Computed values

Formula, Space group, Method, Average volume per atom [Å3/atom]
Si4Sm2Tc3, P2_1/c, r²SCAN, 17